Simulation summary

We ran r2SCAN+rVV10 on Cs5GeP3 (Pnma) and found that its gap slope with pressure is 12.4 meV/GPa, its calculated gap slope with log volume is -0.23 eV, its calculated least direct gap slope with log volume is -0.28 eV and its hydrostatic bulk modulus is 18.4 GPa.
When CoPt3O8 (R-3m) is calculated with r2SCAN+rVV10, the gap slope with pressure is -8.4 meV/GPa, the calculated gap slope with log volume is 0.45 eV, the calculated least direct gap slope with log volume is 0.47 eV, the log moment slope with log volume is 0.37 and the hydrostatic bulk modulus is 53.7 GPa.
We ran r2SCAN on CaPtV2O8 (P-3m1) and found that its gap slope with pressure is 9.3 meV/GPa, its calculated gap slope with log volume is -0.85 eV, its calculated least direct gap slope with log volume is -0.79 eV and its hydrostatic bulk modulus is 91.4 GPa.
We ran r2SCAN on Y7ScO12 (C2/c) and found that its gap slope with pressure is 20.7 meV/GPa, its calculated gap slope with log volume is -3.12 eV, its calculated least direct gap slope with log volume is -3.26 eV and its hydrostatic bulk modulus is 151 GPa.